We ran PBE0-D3(BJ)//ωB97X-D3(BJ) on the gas-phase dissociative electron attachment e⁻ + GeF4(NMe3) → GeF4⁻ + NMe3 (remark: not checked against measurements) and found that its thermochemical threshold energy at 0 K is -0.57 eV.

When vapor-phase Mn2(CO)10 splitting into two neutral Mn(CO)5 species is calculated with PBE0-D3(BJ)//ωB97X-D3(BJ) (remark: not checked against measurements), the bond dissociation energy at 0 K is 1.62 eV.

We ran ωB97M-V//ωB97X-D3(BJ) on the gas-phase dissociation GaEtCl2⁻ → GaEtCl + Cl⁻ (remark: not checked against measurements) and found that its dissociation energy at 0 K is 1.93 eV.

We ran r2SCAN on O$_\text{i}$ diffusion in Ni$_{3}$Al [Pm$\bar{3}$m, No. 221] (at the highest-energy saddle point for 3D diffusion, O coordinated by 1 Al and 3 Ni) (remark: run without spin, though r2SCAN would give the crystal moments) and found that its Bader charge of O is -1.25 e and its Bader volume of O is 8.6 Å³.